With AM05, we obtain for Liᵢ[0] in CsLaPbF₆ [P3] (27-atom simulation cell, with respect to the elemental phases) (remark: doubtful: it includes the strain energy of another functional's geometry) an energy of formation of 0.10 eV.
With PBEsol, we obtain for Vac_Ge[0] in a sheet of Ge₆SnSe₈ (30-atom simulation cell, with respect to the elemental phases) an energy of formation of 0.90 eV.
With r2SCAN, we obtain for Te_Se[0] (site 4 of 9) in HfPt₄Se₉Te [P3m1] (45-atom simulation cell, with respect to the elemental phases) (remark: doubtful: it includes the strain energy of another functional's geometry) an energy of formation of 0.22 eV.
With r2SCAN, we obtain for Va_O[0] (site 2 of 4) in ZnV₂O₄ [R3m] (28-atom simulation cell, with respect to the elemental phases) an energy of formation of 6.07 eV.
Calculations on a neutral H interstitial in Au8Ag3In2 [Cmmm] (26-atom cell, from the pure elements) with PBEsol yield an energy of formation of 0.43 eV.
With HSE06, we obtain for a neutral Ag-on-Au antisite (next to 3 Ag, 4 Au and 5 Zn) in Au5Ag4Zn4 [P-1] (26-atom cell, from the pure elements) (remark: doubtful: it includes the strain energy of another functional's geometry) an energy of formation of 0.24 eV.
With MS2, we obtain for Vac_Ni[0] in LiScNiSi [F-43m] (32-atom simulation cell, with respect to the elemental phases) (remark: doubtful: it includes the strain energy of another functional's geometry) an energy of formation of 1.65 eV.
Calculations on Nᵢ[0] in Pd₅CdP [P4/mmm] (28-atom simulation cell, with respect to the elemental phases) with r2SCAN yield an energy of formation of 2.39 eV.
With MACE-MPA-0 (machine-learned potential), we obtain for Vac_In[0] (site 1 of 7) in In₇NAs₆ [R3m] (42-atom simulation cell, with respect to the elemental phases) an energy of formation of 2.83 eV.
With PET-OMat-S+D3(BJ) (machine-learned potential), we obtain for Heᵢ[0] in SbSI [C2/m] (36-atom simulation cell, with respect to the elemental phases) an energy of formation of 0.39 eV.
With TM, we obtain for a neutral Au vacancy (site 2 of 3) in Au6Si [P4/mmm] (28-atom cell, Si-rich) (remark: doubtful: it includes the strain energy of another functional's geometry) an energy of formation of 1.01 eV.
Calculations on Pd_Ni[0] in SrPdNiZn [R3m] (32-atom simulation cell, with respect to the elemental phases) with PET-OMat-S (machine-learned potential) yield an energy of formation of -0.81 eV.
Calculations on Sb_As[0] (site 3 of 4) in GaAl₅As₄Sb₂ [P3m1] (48-atom simulation cell, with respect to the elemental phases) with MACE-MPA-0 (machine-learned potential) yield an energy of formation of 0.70 eV.
With SevenNet-l3i5 (machine-learned potential), we obtain for Vac_Ce[0] in rock-salt CeO (in the cerium-rich limit, using a cell of 32 atoms) an energy of formation of 1.88 eV.
Calculations on Vac_Se[0] (site 3 of 3) in a sheet of HfSnSSe₃ (24-atom simulation cell, with respect to the elemental phases) with r2SCAN yield an energy of formation of 1.18 eV.
Calculations on Vac_Li[0] in Rb₂NaLiTe₂ [P-4m2] (24-atom simulation cell, with respect to the elemental phases) with LDA (remark: doubtful: it includes the strain energy of another functional's geometry) yield an energy of formation of 2.62 eV.
With LDA, we obtain for Vac_Bi[0] in CuSnBiSe₃ [P2₁/m] (24-atom simulation cell, with respect to the elemental phases) (remark: doubtful: it includes the strain energy of another functional's geometry) an energy of formation of 1.44 eV.
With MS-B86bl, we obtain for Hᵢ[0] in YAgPd₆O₈ [Pm-3] (32-atom simulation cell, with respect to the elemental phases) (remark: doubtful: it includes the strain energy of another functional's geometry) an energy of formation of 0.89 eV.
Calculations on Vac_Se[0] (site 5 of 6) in TaMo₃Se₆Te₂ [P1] (24-atom simulation cell, with respect to the elemental phases) with HSE06 (remark: doubtful: it includes the strain energy of another functional's geometry) yield an energy of formation of 2.59 eV.
With PET-MAD-S 1.6 (machine-learned potential), we obtain for Ge_V[0] (site 1 of 4) in V₆WGe [Amm2] (32-atom simulation cell, with respect to the elemental phases) an energy of formation of -0.65 eV.
With r2SCAN, we obtain for Vac_S[0] (next to 1 Re and 2 Ta) in a sheet of TaMoReS₆ (27-atom simulation cell, with respect to the elemental phases) an energy of formation of 2.85 eV.
Calculations on La_Mg[0] in MgLa₂Ge₂ [P4/mbm] (30-atom simulation cell, with respect to the elemental phases) with SCAN+rVV10 (remark: doubtful: it includes the strain energy of another functional's geometry) yield an energy of formation of 0.37 eV.
Calculations on Vac_Si[0] (site 2 of 2) in NpSi₃ [P4/mmm] (in the silicon-rich limit, using a cell of 32 atoms) with LDA (remark: doubtful: it includes the strain energy of another functional's geometry) yield an energy of formation of 2.06 eV.
Calculations on a neutral Au-on-Sc antisite (14-fold site) in Sc4AuAg2In [R-3m] (32-atom cell, from the pure elements) with mBEEF (remark: doubtful: it includes the strain energy of another functional's geometry) yield an energy of formation of 0.47 eV.